DFT results

Q: What does PBEsol on r2SCAN+rVV10 geometries give for a free-standing ZrO₂ slab (parent phase: monoclinic P21/c, orientation: (100), cation layers: 6) (H₂O adsorbed on both faces, 1 per 28 Å² on each) (remark: not checked against measurements)?
A: The E − E_ref (ref.: bulk monoclinic P21/c with isolated H₂O at 0 K) is 183.4 meV per cation.

Q: What does LDA on r2SCAN+rVV10 geometries give for a free-standing HfO₂ slab (parent phase: monoclinic P21/c, orientation: (001), cation layers: 8) (H₂O adsorbed on both faces, 2 per 26 Å² on each) (remark: not checked against measurements)?
A: The E − E_ref (ref.: bulk monoclinic P21/c with isolated H₂O at 0 K) is -83.2 meV per cation.